Compound & Symmetry & Case & Theory & Result \\
\hline
RuMgO4 & Pnc2, orthorhombic & (001) in-plane biaxial strain of +0.8% & r²SCAN & volume 10.6 Å³ per atom \\
Ca3PBr3 & Pm-3m, cubic & -1.5% [001] uniaxial strain & LDA & frequency of the lowest Γ-point optical mode (negative values denote imaginary frequencies) 31.91 cm⁻¹ \\
CuV3 & Cmmm, orthorhombic & pressure: 10 GPa & r²SCAN & frequency of the lowest Γ-point optical mode (negative values denote imaginary frequencies) 104.9 cm⁻¹ \\
Mg2CaK2Te4 & C2/m, monoclinic & - & r²SCAN & frequency of the lowest Γ-point optical mode (negative values denote imaginary frequencies) 50.02 cm⁻¹; mean clamped-ion dielectric constant 4.610; static refractive index n(0) averaged over directions 2.147 \\